PBEsol ΔSCF on r2SCAN geometries predicts that an O atom (bonded to 3 Al at 1.78 to 1.92 Å; 2.5 Å from the defect's centre; 3.7 Å into the amorphous Al2O3 from the electrode's outer plane) at an O vacancy (1.4 Å outside the electrode's outer plane) in a stack of amorphous Al2O3 film with W(110) top and bottom electrodes and 6.2 × 10¹⁴ cm⁻² of extra oxygen (remark: atoms' shifts narrowly missed their lab check; one small model of the interface; the stack has a lower, rebuilt form; the oxide's binding energies are probably too high) has a Fermi-level-referenced O 1s binding energy (calibrated with one measured line) of 532.05 eV.
r2SCAN on HSE06 geometries predicts that F on O's site next to P on Si's site in ZrSiO4 [I41/amd] (charge +1, spin 1/2, about Cs symmetry, nucleus: F with 2 Zr at 2.09 to 2.23 Å and 1 O at 2.40 Å, part of the defect, 2.65 Å from the atom with the most spin) (remark: this charge is never the stable one) has a spin density integrated over the atom's Voronoi cell of 0.001 electrons.
HSE06 ΔSCF on r2SCAN+rVV10 geometries gives a surface N atom (bonded to 2 Si, and to Si of the adsorbate; 0.1 Å below the adsorbate-free surface's top heavy atom; one of 2 alike) beside intact adsorbed Si2Cl6 on bare (0001) face of beta-Si3N4 (areal coverage of 0.67 per square nanometer) (remark: its lab check passed, but had no case like this; the surface is metastable, as it has a lower form; partly dissociated, with a bond stretched by over 18%; at best metastable, as a reacted form is lower) a N 1s binding energy (referenced to the vacuum level of the adsorbate-free surface, calibrated to one measured line) of 402.87 eV and a ΔBE(N 1s) vs. the substrate peak of 0.21 eV.
PBEsol ΔSCF on r2SCAN+rVV10 geometries predicts that a Hf atom (in Cl3Hf; bonded to 3 Cl, and to 3 O of the surface) of the adsorbed product of the step HfCl4 → HfCl3* + Cl* on clean (0001) surface of α-quartz SiO2, reconstructed into siloxane bridges (areal coverage of 0.70 per square nanometer) (remark: its lab check passed, but had no case like this; its calibration, in a metal, may not carry over; the product may have lower forms; less sure for a transition metal in a compound) has a Hf 4f7/2 binding energy (referenced to the vacuum level of the adsorbate-free surface, calibrated to one measured line) of 22.64 eV.
r2SCAN+rVV10 on rescaled r2SCAN geometries predicts that chlorine trapped by the carbon vacancy in W2C (ditungsten carbide) [No. 162] (most favorable of the nonequivalent C sites, Cl surrounded by 6 W and 7 C, counting the cost of creating the vacancy, chemical potentials of Cl from gaseous Cl2 and of C from its elemental phase) (remark: not checked against measurements) has a solution energy E_sol excluding zero-point energy of 4.23 eV and an energy of solution corrected for zero-point vibrations using r2SCAN frequencies of 4.27 eV.
RPBE//rev-vdW-DF2 gives atomic I adsorbed on Si-terminated C54-TiSi2(111) precovered with 3.7 N(CH3)2 per nm² (1.36 nm² cell) (remark: the same calculation in rev-vdW-DF2 missed its lab check on clean surfaces) an adsorption energy ΔE_ads (exothermic negative) of -1.42 eV and a change in E_ads with respect to the pristine surface (positive = less strongly bound) of 0.55 eV.
r2SCAN+rVV10 predicts that the band of the rock of CH3 bonded to Si (mixed with the antisymmetric Si-C stretch of CH3 bonded to Si; the 3rd highest in wavenumber of 3 such; 3 modes per cell) at the reacting site after the step SiMe3(NMe2) → SiMe3* + NMe2* on Ru(0001) surface with a (2×2) overlayer of O in hcp hollows at 0.25 ML coverage (simulation cell of 1.0 nm²) (remark: not checked against measurements; the product may have lower forms) has an I_IR per cell (E ⊥ surface) of 0.0 km/mol.
HSE06 on r2SCAN+rVV10 geometries predicts that the bilayer of one GaSe-type InS layer on one polar α-In2Se3-type Ga2Se3 layer (1×1 on 1×1 supercell, polar layer strained to match, its dipole pointing toward the GaSe-type InS on its fourfold side) (remark: not checked against measurements) has a conduction band offset (GaSe-type InS's edge minus the polar layer's) of -0.656 eV and a conduction band edge of GaSe-type InS relative to the vacuum below the polar layer of -5.509 eV.